DFT results

Zn3BeS4 (P-43m, #215) by M06-SX → calculated energy band gap 4.19 eV
GaAlLa2 (Amm2, #38) by HSE06 → calculated energy band gap 0.00 eV
Cd2GeSiN4 (I-4, #82) by r2SCAN+D3(BJ) → calculated energy band gap 1.76 eV
Ga2InAlAs3Sb (Amm2, #38), +4.5% biaxial strain in the (001) plane, other dimensions held by HISS+SOC → calculated energy band gap 0.27 eV
TiSnS2Se2 (P-3m1), on the lattice of TiPtS2Se2 by HSE06+D3(BJ) (remark: doubtful: the gap is so narrow that the bands may be crossed or inverted) → calculated energy band gap 0.13 eV
MnP-type nickel monosilicide, -3% uniaxial strain along [001], other dimensions held by HSE06 → calculated energy band gap 0.00 eV [measured: unstrained NiSi (Pnma): band gap = 0 eV (metallic, no gap)]
AlSnMg6 (P4/mmm, #123) by PBEsol → calculated energy band gap 0.00 eV
PbMgF6 (R-3, #148) by HSE06 → calculated energy band gap 5.59 eV